Calculated properties

Hf2PtSe3STe2 in Cm, No. 8, under biaxial strain of +3% in the (001) plane / HSE06+D3(BJ) / calculated smallest valence-to-conduction band gap at the same k-point 1.223 eV
NbCoPb in F-43m, No. 216, in the NbIrPb lattice / DFT-PBEsol / wavenumber of the lowest-lying optical phonon at the Brillouin zone centre (negative if imaginary) 138.3 cm-1